r²SCAN+rVV10 gives one CH4 molecule in regular-density glassy SiO2 (structure created by bond switching) (static, min.-energy site, 1 cell, d(center–nearest atom) = 3.07 Å in pristine glass, min. contact d(H···O) = 2.56 Å) (remark: the glass is a bond-switching model) a guest harm. vib. freq. (13th highest, glass fixed) of 150 cm^-1, a guest harm. vib. freq. (14th highest, glass fixed) of 110 cm^-1 and a guest harm. vib. freq. (15th highest, glass fixed) of 90 cm^-1.

r²SCAN+rVV10 predicts that one HCl molecule in porous organosilicate glass (SiCOH) with two methyl groups to three Si (modelled as Si27C18O45H54) (at one cell's lowest site, centred 3.01 Å from the nearest atom of the undisturbed glass, closest contact H to O 1.78 Å, at rest) (remark: the glass is a bond-switching model) has a highest harmonic vibrational wavenumber of the guest in the rigid glass of 2520 cm^-1, a 2nd highest harmonic eigenfrequency of the guest with the glass immobilised of 570 cm^-1, a rigid-host harmonic frequency ω of guest mode 3 (in descending order of frequency) of 490 cm^-1, a guest harm. vib. freq. (4th highest, glass fixed) of 110 cm^-1, a guest harm. vib. freq. (5th highest, glass fixed) of 50 cm^-1 and a guest harm. vib. freq. (6th highest, glass fixed) of 20 cm^-1.